Calculated properties

Q: What does r2SCAN give for NiV₂B₂ (P4/mbm)?
A: The volume is 9.3 Å³ per atom.

Task: estimate the HSE06 result for HfLa₂CaP₄ (P2/m).
Answer: calculated band gap 0.00 eV

Task: estimate the r2SCAN+U shifted to the HSE06 gap result for MnVP₂O₈F₂ (P1̄).
Answer: calculated onset above band gap 0.05 eV, onset of direct absorption at 10 per μm 2.88 eV, direct absorption at 589 nm 0.00 per μm and efficiency of an ideal solar cell 0.5 μm thick by direct absorption 10.6 %

Q: What does r2SCAN give for MnNa₆S₄ (P6₃mc)?
A: The gap slope with pressure is 68.4 meV/GPa, the calculated gap slope with log volume is -2.26 eV, the calculated least direct gap slope with log volume is -2.26 eV, the log moment slope with log volume is 0.01 and the hydrostatic bulk modulus is 33.0 GPa.